Relaxed structures from a DFT study of these cases:
- an O vacancy with added NH near the interface of nitrided SiO2 on the polar faces of 4H-SiC
- an O vacancy near the interface of nitrided SiO2 on the polar faces of 4H-SiC

They can include metastable forms and reference structures, such as a clean host or a free molecule. Learned potentials proposed many of the starting structures, and made any amorphous part.

A periodic cell (C83H4N14O61Si122, charge -3, net moment 1 μB), relaxed in r2SCAN:
284
Lattice="11.0972 0 0 -0.4268 11.089 0 -0.4669 -0.38 26.8402" pbc="T T T"
C 7.984 0.695 0.542
C 2.015 2.054 0.717
C 3.28 7.285 0.702
C 0.199 7.941 0.69
C 10.119 2.939 0.799
C 6.335 6.51 0.76
N 4.993 1.383 0.912
C 1.212 5.05 0.863
N 8.364 8.785 0.89
N 5.396 9.556 0.856
N 2.445 10.246 0.939
N 10.539 10.964 0.897
N 7.083 3.601 0.969
N 4.184 4.283 0.972
N 9.245 5.82 0.998
Si 9.72 1.135 1.308
Si 5.021 7.848 1.28
Si 1.988 8.546 1.338
Si 10.038 9.283 1.302
Si 7.086 10.017 1.263
Si 1.568 0.316 1.371
Si 6.676 1.883 1.362
Si 3.749 2.585 1.364
Si 0.752 3.328 1.431
Si 8.768 4.127 1.44
Si 5.837 4.774 1.442
Si 2.937 5.514 1.434
Si 8.044 7.074 1.408
Si 4.147 10.759 1.37
Si -0.164 6.239 1.472
C 9.677 1.129 3.213
C 6.703 1.858 3.247
C 4.988 7.771 3.196
C 1.987 8.494 3.23
C 10.121 9.234 3.21
C 7.125 10.027 3.185
C 4.136 10.733 3.25
C 1.572 0.378 3.251
C 3.706 2.588 3.257
C 0.74 3.33 3.295
C 8.826 4.084 3.3
C 5.848 4.827 3.302
C 2.873 5.56 3.297
C -0.128 6.286 3.318
C 7.971 7.051 3.277
Si 8.834 10.481 3.848
Si 6.272 0.139 3.864
Si 3.282 0.865 3.891
Si 0.295 1.598 3.888
Si 8.4 2.352 3.885
Si 5.422 3.088 3.903
Si 2.449 3.825 3.918
Si 10.54 4.56 3.92
Si 7.552 5.322 3.92
Si 4.577 6.06 3.904
Si 1.583 6.785 3.903
Si 9.681 7.536 3.905
Si 6.7 8.297 3.86
Si 3.705 9.008 3.859
Si 0.719 9.739 3.873
C 6.276 0.135 5.77
C 3.29 0.872 5.786
C 0.3 1.607 5.78
C 8.413 2.348 5.779
C 5.427 3.09 5.79
C 2.445 3.832 5.8
C 10.549 4.566 5.8
C 7.556 5.32 5.8
C 4.575 6.062 5.79
C 1.587 6.789 5.793
C 9.688 7.534 5.79
C 6.693 8.282 5.765
C 3.713 9.002 5.764
C 0.728 9.738 5.771
C 8.836 10.483 5.752
Si 1.582 0.373 6.407
Si 9.689 1.113 6.402
Si 6.706 1.854 6.411
Si 3.721 2.597 6.422
Si 0.733 3.334 6.419
Si 8.833 4.079 6.411
Si 5.847 4.823 6.419
Si 2.87 5.561 6.422
Si -0.126 6.3 6.414
Si 7.976 7.049 6.413
Si 4.992 7.783 6.416
Si 2.011 8.512 6.415
Si 10.115 9.26 6.406
Si 7.128 10 6.403
Si 4.143 10.728 6.407
C 1.584 0.373 8.288
C 9.691 1.113 8.28
C 6.703 1.858 8.293
C 3.722 2.601 8.301
C 0.732 3.339 8.295
C 8.827 4.085 8.28
C 5.839 4.823 8.299
C 2.868 5.559 8.301
C -0.129 6.308 8.287
C 7.974 7.049 8.297
C 4.988 7.776 8.305
C 2.012 8.513 8.304
C 10.114 9.267 8.288
C 7.126 9.998 8.294
C 4.141 10.725 8.298
Si -0.119 -0.102 8.941
Si 7.988 0.634 8.942
Si 4.996 1.363 8.939
Si 2.017 2.092 8.929
Si 10.102 2.845 8.902
Si 7.12 3.59 8.928
Si 1.156 5.082 8.923
Si 9.261 5.811 8.926
Si 6.269 6.545 8.942
Si 0.294 8.036 8.935
Si 8.411 8.775 8.935
Si 5.421 9.494 8.944
Si 4.138 4.326 8.957
Si 3.283 7.275 8.962
Si 2.432 10.236 8.951
C -0.11 -0.091 10.832
C 7.995 0.64 10.833
C 4.995 1.357 10.821
C 2.016 2.091 10.8
C 10.091 2.851 10.753
C 7.115 3.596 10.796
C 1.151 5.096 10.79
C 9.258 5.819 10.802
C 6.268 6.543 10.833
C 0.284 8.046 10.81
C 8.414 8.785 10.822
C 5.42 9.478 10.837
C 4.136 4.325 10.858
C 3.273 7.26 10.869
C 2.434 10.226 10.851
Si 0.7 3.357 11.33
Si 8.839 4.085 11.434
Si 7.986 7.052 11.433
Si 1.593 0.384 11.505
Si 9.719 1.156 11.475
Si 6.704 1.879 11.452
Si 3.708 2.589 11.468
Si 5.856 4.815 11.477
Si 2.831 5.524 11.525
Si -0.138 6.312 11.464
Si 4.983 7.747 11.496
Si 1.978 8.493 11.482
Si 10.12 9.288 11.47
Si 7.126 10.007 11.459
Si 4.15 10.719 11.459
C 0.679 3.371 13.092
C 6.699 1.887 13.303
C 3.713 2.579 13.347
C 8.821 4.091 13.264
C -0.152 6.363 13.316
C 7.984 7.07 13.294
C 7.121 10.013 13.335
C 4.164 10.686 13.341
C 1.621 0.377 13.449
C 9.753 1.178 13.356
C 5.873 4.83 13.389
C 4.968 7.715 13.416
C 1.969 8.467 13.367
C 10.106 9.329 13.378
C 2.812 5.47 13.476
Si 7.634 5.328 13.904
Si 9.677 7.6 13.922
Si 3.682 8.969 13.924
Si 6.284 0.172 13.953
Si 3.363 0.853 13.98
Si 0.408 1.778 13.987
Si 8.442 2.414 14.018
Si 5.436 3.106 13.974
Si 2.255 3.647 13.997
Si 10.554 4.574 13.99
Si 6.701 8.275 13.966
Si 0.72 9.731 14.049
Si 8.812 10.578 13.96
Si 4.537 5.956 14.062
Si 1.516 6.702 14.072
H 6.714 8.269 15.447
C 1.362 2.643 15.473
O 7.897 5.469 15.529
O 3.698 0.882 15.606
O 3.473 8.896 15.551
O 8.574 10.686 15.593
N 6.338 0.389 15.693
N 8.46 2.307 15.665
N 5.328 3.087 15.741
O 4.559 5.685 15.714
N 9.555 7.714 15.659
N 0.731 9.431 15.816
N 1.576 6.776 15.872
H 0.674 3.294 16.007
Si 8 0.828 16.182
H 1.92 2.043 16.183
Si 5.099 1.427 16.27
Si 2.109 8.414 16.288
Si 8.976 6.275 16.421
Si 5.005 4.472 16.718
Si -0.63 8.765 16.686
O 10.278 5.441 16.98
Si 0.573 6.255 17.211
O 6.104 5.142 17.731
O 8.151 6.831 17.691
O 0.06 7.722 17.749
O 7.912 0.701 17.785
O 3.914 3.917 17.843
O 2.603 8.419 17.821
O 9.743 9.668 17.836
O 4.903 1.49 17.898
Si 6.859 6.34 18.494
O 1.2 5.68 18.632
Si 3.999 2.562 18.73
O 5.912 7.64 18.735
O 0.265 0.633 18.838
O 2.51 1.972 18.97
Si 9.995 10.445 19.216
Si 7.625 0.329 19.287
Si 2.459 8.844 19.352
O 6.014 10.305 19.422
O 2.072 10.415 19.38
Si 1.71 0.727 19.565
O 9.006 -0.282 19.849
Si 5.511 8.799 19.784
O 7.457 5.798 19.897
Si 0.692 6.38 20.029
O 3.92 8.759 20.031
O 7.418 1.703 20.13
O 10.151 6.214 20.137
O 1.429 7.844 20.121
O 4.617 2.765 20.212
O -0.37 9.785 20.558
Si 8.805 5.511 20.735
O 8.924 3.881 20.873
O 1.403 0.855 21.172
O 6.187 8.387 21.195
Si 7.916 2.685 21.323
O 1.197 5.647 21.394
Si 5.122 2.589 21.728
Si 0.201 10.656 21.821
O 6.542 3.36 21.889
O 5.437 1.051 22.158
O 8.545 6.135 22.2
O 7.568 10.393 22.18
O 8.643 1.81 22.487
Si 6.581 9.174 22.532
O 3.983 3.1 22.745
O 10.508 0.011 22.767
O 1.259 9.901 22.796
Si 8.954 0.304 23
Si 1.285 5.774 22.995
O 5.29 9.792 23.278
O 2.326 6.922 23.446
Si 5.278 0.23 23.545
O 1.832 4.365 23.539
Si 7.717 6.586 23.489
O 7.322 8.141 23.485
O 6.385 5.679 23.66
O -0.111 6.109 23.727
O 3.713 0.229 23.866
Si 3.179 3.643 24.031
Si 2.032 10.356 24.155
O 8.614 -0.002 24.569
O 4.579 7.298 24.66
O 6.143 0.863 24.775
O 4.193 4.661 24.77
Si 5.287 5.846 24.828
O 8.629 6.496 24.798
Si 2.985 7.518 24.79
O 2.583 9.058 24.916
O 1.497 0.124 25.117
O 2.632 2.517 25.052
Si 10.122 6.031 25.1
O -0.064 2.138 25.2
O 8.269 2.358 25.336
O 9.987 4.447 25.448
Si 7.604 0.855 25.529
Si 1.411 1.642 25.692
Si 9.731 2.895 25.831
O 2.521 6.701 26.115
O -0.3 7.138 26.109
O 6.116 5.863 26.201
H 0.794 4.676 26.614

A periodic cell (C83H4N14O61Si122, charge -1, net moment 1 μB), relaxed in r2SCAN:
284
Lattice="11.0972 0 0 -0.4268 11.089 0 -0.4669 -0.38 26.8402" pbc="T T T"
C 7.981 0.696 0.546
C 2.022 2.054 0.714
C 3.28 7.282 0.695
C 0.202 7.942 0.685
C 10.124 2.933 0.797
C 6.335 6.509 0.756
N 4.999 1.373 0.923
C 1.21 5.052 0.865
N 8.369 8.781 0.886
N 5.399 9.561 0.865
N 2.443 10.245 0.941
N 10.538 10.966 0.898
N 7.089 3.603 0.971
N 4.187 4.279 0.973
N 9.245 5.818 1.004
Si 9.723 1.13 1.312
Si 5.021 7.847 1.281
Si 1.988 8.546 1.333
Si 10.04 9.283 1.298
Si 7.098 10.002 1.256
Si 1.571 0.32 1.364
Si 6.675 1.898 1.353
Si 3.752 2.584 1.366
Si 0.758 3.326 1.428
Si 8.771 4.13 1.432
Si 5.836 4.771 1.44
Si 2.938 5.509 1.43
Si 8.043 7.07 1.406
Si 4.133 10.753 1.363
Si -0.164 6.244 1.467
C 9.678 1.13 3.213
C 6.703 1.853 3.242
C 4.987 7.768 3.195
C 1.985 8.493 3.228
C 10.12 9.235 3.21
C 7.123 10.025 3.183
C 4.135 10.73 3.247
C 1.571 0.375 3.251
C 3.705 2.587 3.26
C 0.739 3.33 3.293
C 8.825 4.084 3.297
C 5.848 4.824 3.303
C 2.875 5.559 3.295
C -0.126 6.283 3.316
C 7.974 7.052 3.278
Si 8.831 10.485 3.848
Si 6.27 0.136 3.878
Si 3.28 0.866 3.896
Si 0.294 1.601 3.891
Si 8.401 2.349 3.892
Si 5.417 3.085 3.904
Si 2.446 3.825 3.919
Si 10.541 4.557 3.927
Si 7.551 5.323 3.925
Si 4.575 6.059 3.908
Si 1.585 6.782 3.91
Si 9.684 7.534 3.908
Si 6.692 8.294 3.86
Si 3.704 9.002 3.863
Si 0.716 9.736 3.878
C 6.269 0.134 5.774
C 3.283 0.871 5.787
C 0.294 1.606 5.781
C 8.405 2.348 5.781
C 5.42 3.089 5.79
C 2.439 3.831 5.8
C 10.542 4.566 5.803
C 7.55 5.32 5.802
C 4.569 6.061 5.792
C 1.581 6.788 5.796
C 9.683 7.534 5.791
C 6.687 8.281 5.764
C 3.705 9.001 5.766
C 0.722 9.737 5.774
C 8.829 10.481 5.751
Si 1.576 0.373 6.41
Si 9.683 1.112 6.402
Si 6.699 1.855 6.415
Si 3.715 2.596 6.424
Si 0.728 3.333 6.42
Si 8.828 4.079 6.413
Si 5.841 4.822 6.421
Si 2.865 5.56 6.424
Si -0.132 6.3 6.417
Si 7.97 7.049 6.415
Si 4.986 7.782 6.417
Si 2.004 8.512 6.42
Si 10.11 9.258 6.409
Si 7.122 9.998 6.405
Si 4.135 10.726 6.411
C 1.58 0.374 8.291
C 9.685 1.112 8.279
C 6.698 1.858 8.294
C 3.715 2.6 8.303
C 0.727 3.339 8.297
C 8.822 4.085 8.283
C 5.834 4.822 8.299
C 2.862 5.559 8.303
C -0.135 6.307 8.291
C 7.97 7.049 8.298
C 4.982 7.776 8.305
C 2.004 8.512 8.311
C 10.111 9.265 8.293
C 7.121 9.998 8.294
C 4.135 10.724 8.3
Si -0.124 -0.103 8.94
Si 7.983 0.633 8.941
Si 4.991 1.362 8.939
Si 2.011 2.093 8.929
Si 10.097 2.842 8.897
Si 7.113 3.59 8.925
Si 1.151 5.082 8.922
Si 9.256 5.812 8.924
Si 6.262 6.546 8.941
Si 0.287 8.032 8.939
Si 8.405 8.776 8.935
Si 5.416 9.494 8.945
Si 4.133 4.326 8.956
Si 3.279 7.275 8.963
Si 2.428 10.236 8.954
C -0.113 -0.092 10.832
C 7.99 0.64 10.832
C 4.989 1.358 10.82
C 2.009 2.093 10.808
C 10.088 2.85 10.753
C 7.107 3.596 10.796
C 1.146 5.096 10.795
C 9.254 5.818 10.806
C 6.263 6.544 10.831
C 0.278 8.041 10.828
C 8.409 8.786 10.822
C 5.415 9.479 10.838
C 4.132 4.325 10.857
C 3.27 7.261 10.87
C 2.429 10.227 10.854
Si 0.699 3.353 11.318
Si 8.821 4.079 11.404
Si 7.977 7.058 11.43
Si 1.588 0.381 11.508
Si 9.714 1.15 11.471
Si 6.697 1.875 11.451
Si 3.708 2.59 11.467
Si 5.849 4.819 11.476
Si 2.833 5.527 11.521
Si -0.141 6.314 11.458
Si 4.98 7.75 11.498
Si 1.979 8.497 11.484
Si 10.111 9.292 11.472
Si 7.12 10.007 11.461
Si 4.146 10.721 11.463
C 0.676 3.375 13.101
C 6.696 1.889 13.3
C 3.713 2.58 13.344
C 8.806 4.088 13.255
C 7.976 7.075 13.29
C 7.117 10.017 13.338
C 4.161 10.693 13.344
C 9.753 1.177 13.352
C 5.873 4.833 13.388
C -0.157 6.344 13.361
C 4.963 7.719 13.416
C 1.967 8.472 13.367
C 10.104 9.33 13.377
C 1.619 0.379 13.454
C 2.814 5.472 13.472
Si 10.52 4.557 13.806
Si 7.62 5.343 13.901
Si 9.652 7.617 13.937
Si 3.684 8.978 13.927
Si 6.282 0.175 13.962
Si 3.362 0.855 13.991
Si 0.406 1.762 13.991
Si 8.432 2.397 14.012
Si 5.437 3.11 13.982
Si 2.28 3.652 13.987
Si 6.692 8.282 13.971
Si 8.806 10.578 13.967
Si 4.54 5.962 14.069
Si 1.544 6.72 14.074
Si 0.715 9.732 14.056
C 1.34 2.704 15.456
O 7.935 5.467 15.512
H 6.707 8.265 15.451
O 3.687 0.904 15.613
O 3.474 8.923 15.551
O 8.575 10.7 15.596
N 6.34 0.406 15.695
N 8.477 2.319 15.656
N 5.329 3.095 15.741
O 4.559 5.688 15.714
N 9.517 7.75 15.661
N 0.725 9.428 15.814
H 0.608 3.376 15.912
N 1.605 6.788 15.859
Si 8.003 0.842 16.194
H 1.859 2.167 16.242
Si 5.096 1.437 16.281
Si 2.115 8.432 16.288
Si 8.99 6.289 16.416
Si 5.01 4.478 16.728
Si 10.457 8.775 16.693
O 10.353 5.423 16.757
Si 0.598 6.256 17.186
O 6.125 5.148 17.716
O 8.226 6.753 17.741
O 0.028 7.691 17.727
O 7.918 0.726 17.792
O 3.921 3.924 17.848
O 2.581 8.421 17.819
O 9.748 9.671 17.846
O 4.911 1.502 17.903
Si 6.886 6.322 18.513
O 1.171 5.66 18.61
Si 4.008 2.57 18.745
O 5.971 7.648 18.713
O 0.291 0.623 18.838
O 2.524 1.969 18.979
Si 10.007 10.45 19.228
Si 7.632 0.336 19.294
Si 2.47 8.836 19.359
O 6.027 10.304 19.412
O 2.097 10.408 19.404
Si 1.729 0.721 19.58
Si 5.536 8.793 19.771
O 9.017 -0.267 19.851
O 7.446 5.778 19.926
Si 0.686 6.367 20.023
O 3.943 8.725 20.003
O 7.418 1.704 20.143
O 10.147 6.199 20.128
O 1.431 7.826 20.103
O 4.632 2.783 20.219
O -0.363 9.78 20.563
Si 8.808 5.498 20.75
O 8.935 3.871 20.886
O 1.411 0.848 21.184
O 6.203 8.383 21.185
Si 7.925 2.679 21.338
O 1.198 5.638 21.388
Si 5.133 2.591 21.735
Si 0.208 10.647 21.828
O 6.554 3.354 21.911
O 5.432 1.047 22.155
O 8.563 6.129 22.214
O 7.573 10.391 22.183
O 8.654 1.804 22.501
Si 6.585 9.17 22.525
O 10.518 -0.001 22.779
O 3.993 3.1 22.753
O 1.264 9.887 22.802
Si 8.964 0.295 23.002
Si 1.295 5.767 22.988
O 5.29 9.784 23.27
O 2.344 6.909 23.443
Si 5.274 0.22 23.535
O 1.835 4.358 23.543
Si 7.723 6.588 23.491
O 7.322 8.14 23.486
O 6.392 5.679 23.666
O -0.097 6.11 23.73
O 3.714 0.217 23.879
Si 3.186 3.643 24.031
Si 2.033 10.344 24.159
O 8.623 -0.005 24.578
O 4.586 7.3 24.693
O 6.138 0.853 24.775
O 4.195 4.662 24.782
Si 5.293 5.843 24.828
O 8.633 6.503 24.806
Si 2.989 7.51 24.788
O 2.573 9.046 24.934
O 1.501 0.116 25.128
O 2.643 2.519 25.064
Si 10.127 6.035 25.09
O -0.059 2.141 25.206
O 8.265 2.356 25.346
Si 7.598 0.853 25.511
O 9.988 4.453 25.46
Si 1.419 1.639 25.679
Si 9.731 2.896 25.819
O 2.521 6.69 26.118
O -0.295 7.136 26.113
O 6.127 5.851 26.207
H 0.789 4.677 26.615

A periodic cell (C83H4N14O61Si122), relaxed in r2SCAN:
284
Lattice="11.0972 0 0 -0.4268 11.089 0 -0.4669 -0.38 26.8402" pbc="T T T"
C 7.986 0.704 0.545
C 2.028 2.062 0.712
C 3.287 7.29 0.692
C 0.21 7.95 0.682
C 10.13 2.942 0.795
C 6.342 6.518 0.753
N 5.006 1.381 0.922
C 1.217 5.061 0.862
N 8.376 8.789 0.884
N 5.407 9.569 0.864
N 2.451 10.253 0.94
N 10.545 10.974 0.896
N 7.096 3.611 0.969
N 4.194 4.287 0.97
N 9.252 5.827 1.003
Si 9.73 1.138 1.308
Si 5.028 7.856 1.278
Si 1.995 8.554 1.329
Si 10.047 9.292 1.293
Si 7.105 10.01 1.253
Si 1.578 0.327 1.359
Si 6.682 1.906 1.35
Si 3.759 2.591 1.36
Si 0.765 3.335 1.423
Si 8.778 4.139 1.429
Si 5.843 4.78 1.434
Si 2.946 5.518 1.425
Si 8.05 7.079 1.401
Si 4.14 10.761 1.36
Si -0.157 6.253 1.464
C 1.579 0.382 3.248
C 9.685 1.137 3.212
C 6.711 1.86 3.241
C 4.995 7.777 3.195
C 1.994 8.501 3.226
C 10.127 9.242 3.207
C 7.13 10.032 3.183
C 4.144 10.737 3.247
C 3.714 2.595 3.257
C 0.747 3.337 3.29
C 8.833 4.092 3.296
C 5.857 4.832 3.3
C 2.884 5.567 3.292
C -0.118 6.291 3.314
C 7.982 7.061 3.275
Si 8.839 10.49 3.843
Si 6.278 0.144 3.876
Si 3.289 0.873 3.889
Si 0.302 1.608 3.883
Si 8.409 2.357 3.887
Si 5.428 3.093 3.897
Si 2.455 3.833 3.911
Si 10.549 4.565 3.92
Si 7.558 5.332 3.919
Si 4.585 6.067 3.902
Si 1.593 6.791 3.905
Si 9.692 7.542 3.902
Si 6.701 8.301 3.857
Si 3.712 9.01 3.861
Si 0.724 9.742 3.871
C 6.278 0.143 5.778
C 3.292 0.878 5.784
C 0.302 1.612 5.775
C 8.414 2.356 5.78
C 5.434 3.098 5.786
C 2.45 3.839 5.794
C 10.551 4.574 5.799
C 7.56 5.329 5.799
C 4.582 6.068 5.79
C 1.59 6.796 5.795
C 9.69 7.542 5.789
C 6.697 8.287 5.766
C 3.713 9.009 5.769
C 0.729 9.741 5.769
C 8.838 10.485 5.751
Si 1.584 0.375 6.395
Si 9.692 1.115 6.39
Si 6.709 1.865 6.412
Si 3.73 2.605 6.408
Si 0.738 3.34 6.405
Si 8.836 4.089 6.403
Si 5.854 4.829 6.417
Si 2.878 5.568 6.412
Si -0.125 6.309 6.406
Si 7.981 7.055 6.413
Si 4.997 7.789 6.413
Si 2.01 8.518 6.417
Si 10.12 9.263 6.407
Si 7.131 10.004 6.402
Si 4.143 10.734 6.408
C 1.587 0.372 8.277
C 9.692 1.111 8.27
C 6.709 1.869 8.302
C 3.736 2.61 8.287
C 0.739 3.344 8.286
C 8.83 4.096 8.276
C 5.85 4.829 8.307
C 2.881 5.569 8.292
C -0.129 6.316 8.283
C 7.983 7.053 8.306
C 4.995 7.785 8.306
C 2.009 8.519 8.317
C 10.122 9.268 8.302
C 7.129 10.002 8.297
C 4.142 10.734 8.307
Si -0.114 -0.097 8.932
Si 7.989 0.637 8.931
Si 5 1.373 8.937
Si 2.038 2.086 8.886
Si 10.097 2.845 8.864
Si 7.133 3.6 8.932
Si 4.147 4.334 8.945
Si 1.166 5.102 8.888
Si 9.271 5.814 8.927
Si 6.275 6.554 8.941
Si 0.295 8.03 8.948
Si 8.415 8.78 8.936
Si 5.423 9.503 8.943
Si 3.291 7.287 8.954
Si 2.433 10.243 8.952
C 2.048 2.077 10.748
C 10.09 2.845 10.714
C -0.107 -0.087 10.839
C 7.991 0.642 10.829
C 4.997 1.375 10.833
C 7.141 3.606 10.827
C 1.168 5.115 10.75
C 9.275 5.814 10.828
C 6.278 6.554 10.839
C 8.417 8.789 10.832
C 5.416 9.493 10.845
C 4.15 4.337 10.856
C 3.282 7.28 10.862
C 0.284 8.028 10.858
C 2.427 10.239 10.866
Si 0.736 3.343 11.153
Si 9.71 1.153 11.44
Si 6.705 1.882 11.445
Si 8.87 4.078 11.43
Si 7.993 7.058 11.436
Si 1.592 0.405 11.504
Si 3.709 2.609 11.464
Si 5.869 4.83 11.478
Si 2.848 5.55 11.49
Si -0.117 6.287 11.486
Si 4.989 7.761 11.494
Si 1.988 8.506 11.489
Si 10.121 9.291 11.476
Si 7.122 10.009 11.454
Si 4.144 10.736 11.465
C 0.74 3.337 12.878
C 9.727 1.181 13.34
C 6.694 1.894 13.314
C 8.91 4.075 13.34
C 8.002 7.07 13.304
C 7.113 10.018 13.341
C 3.694 2.621 13.376
C 5.909 4.84 13.397
C 2.829 5.514 13.43
C -0.123 6.267 13.444
C 4.971 7.732 13.419
C 1.972 8.497 13.377
C 10.116 9.324 13.388
C 4.142 10.723 13.357
C 1.595 0.428 13.498
Si 0.358 1.851 13.909
Si 8.425 2.388 13.938
Si 2.218 3.747 13.894
Si -0.368 4.396 13.898
Si 7.669 5.343 13.918
Si 3.688 8.995 13.936
Si 8.804 10.565 13.947
Si 6.264 0.172 13.954
Si 3.338 0.897 14.011
Si 5.43 3.132 13.992
Si 9.681 7.596 13.958
Si 6.701 8.276 13.974
Si 4.555 5.972 14.058
Si 1.571 6.744 14.086
Si 0.721 9.756 14.075
C 0.742 3.317 15.199
O 7.965 5.444 15.543
H 6.715 8.265 15.456
O 3.64 0.977 15.638
O 3.49 8.951 15.562
O 8.547 10.738 15.58
N 6.306 0.406 15.701
N 8.485 2.262 15.657
O 4.549 5.683 15.702
N 9.505 7.79 15.673
N 5.388 3.106 15.76
N 0.738 9.44 15.827
N 1.633 6.807 15.868
Si 7.934 0.747 16.233
H 8.18 3.073 16.18
Si 5.064 1.461 16.299
H 0.722 3.292 16.288
Si 2.136 8.449 16.302
Si 8.987 6.339 16.435
Si 5.004 4.496 16.735
O 10.353 5.456 16.712
Si -0.621 8.79 16.705
Si 0.612 6.266 17.182
O 6.132 5.161 17.711
O 0.028 7.694 17.73
O 7.878 0.8 17.817
O 3.912 3.931 17.838
O 8.212 6.784 17.753
O 2.591 8.434 17.832
O 9.755 9.699 17.836
O 4.907 1.518 17.917
Si 6.873 6.34 18.531
O 1.16 5.659 18.607
O 5.945 7.657 18.72
O 0.279 0.649 18.844
Si 3.997 2.589 18.76
O 2.515 1.988 18.984
Si 10.009 10.466 19.233
Si 7.611 0.35 19.329
Si 2.461 8.851 19.373
O 6.012 10.315 19.397
O 2.08 10.423 19.396
Si 1.721 0.739 19.587
O 9.004 -0.266 19.826
Si 5.521 8.806 19.784
O 7.441 5.784 19.93
Si 0.68 6.369 20.027
O 3.931 8.747 20.025
O 10.139 6.202 20.118
O 1.419 7.833 20.097
O 7.414 1.719 20.164
O 4.635 2.81 20.221
O -0.369 9.797 20.564
Si 8.805 5.511 20.76
O 8.928 3.883 20.889
O 1.408 0.861 21.188
O 6.211 8.404 21.184
Si 7.92 2.698 21.364
O 1.193 5.644 21.389
Si 5.126 2.611 21.745
Si 0.207 10.66 21.837
O 6.547 3.375 21.922
O 5.429 1.065 22.154
O 8.564 6.151 22.215
O 7.574 10.414 22.172
O 8.654 1.821 22.515
Si 6.591 9.19 22.529
O 3.978 3.115 22.749
O 10.515 0.013 22.78
O 1.264 9.896 22.8
Si 8.962 0.308 23.011
Si 1.292 5.778 22.993
O 5.293 9.801 23.265
O 2.343 6.92 23.439
Si 5.272 0.235 23.537
O 1.828 4.371 23.55
Si 7.726 6.607 23.498
O 7.333 8.161 23.486
O 6.394 5.699 23.662
O -0.102 6.125 23.725
O 3.712 0.229 23.873
Si 3.181 3.657 24.036
Si 2.034 10.353 24.16
O 8.616 -0.003 24.579
O 4.588 7.312 24.686
O 6.137 0.869 24.774
O 4.199 4.674 24.778
Si 5.294 5.857 24.825
O 8.634 6.517 24.811
Si 2.991 7.52 24.785
O 2.575 9.055 24.932
O 1.5 0.125 25.125
O 2.646 2.529 25.065
Si 10.129 6.045 25.091
O -0.056 2.15 25.203
O 8.27 2.362 25.344
Si 7.597 0.863 25.514
O 9.99 4.462 25.456
Si 1.421 1.648 25.678
Si 9.734 2.906 25.817
O 2.528 6.698 26.115
O -0.287 7.144 26.112
O 6.13 5.863 26.203
H 0.796 4.686 26.612
